Calculated properties

Formula; Symmetry; System; Theory; Remark; Calculated bandgap energy [eV]
BiGaSeO6; No. 149; keeping the BiGaTeO6 lattice; HSE06 hybrid DFT; doubtful: two programs disagree under PBEsol; 2.99
GeC; P3m1; at 5 GPa; GLLB-SC; -; 2.98
HfW3O8; C222; -; HSE06 hybrid DFT; -; 0.00
Y2FeCoGe4 (yttrium iron cobalt germanide); No. 5; -; HSE06 hybrid DFT; -; 0.00
YAgTeSe; No. 10; -; HSEsol; -; 1.18
C9H3Cl2NO2S; C2/c; -; mTASK; -; 3.55
AgCu2Al4 intermetallic; No. 65; -; rSCAN; -; 0.00
Au5InF8 (gold indium fluoride); No. 12; -; HSE06 hybrid DFT; -; 1.97